Calculated properties

Formula & Symmetry & Method & Result \\
\hline
Cs$_2$LaInCl$_6$ & P2$_1$/c, #14 & r²SCAN+rVV10 & calculated least direct gap 3.56 eV \\
CeYO2Te & I4mm & DFT-r2SCAN & calculated least direct gap 0.57 eV; calculated band gap with spin-orbit coupling 0.52 eV \\
CaEu2MoO6 & P21/c & DFT-HSE06 & calculated least direct gap 0.24 eV \\
Na2Zr(OH)6 & P-3 & DFT-HSE06 & calculated least direct gap 6.91 eV; calculated band gap with spin-orbit coupling 6.89 eV \\
MnIn$_2$Zr$_2$Se$_6$ & C2/m, #12 & DFT-HSE06 & calculated least direct gap 0.62 eV \\
NaZn$_2$(HPO$_4$)(PO$_4$) & P$\bar{1}$, #2 & DFT-HSE06 & calculated least direct gap 6.18 eV; calculated band gap with spin-orbit coupling 6.06 eV \\
CeTi$_2$O$_5$ & P$\bar{1}$, #2 & DFT-HSE06 & calculated least direct gap 0.89 eV \\
Rb$_2$LaCeSe$_4$ & P2/m, #10 & DFT-HSE06 & calculated least direct gap 3.01 eV \\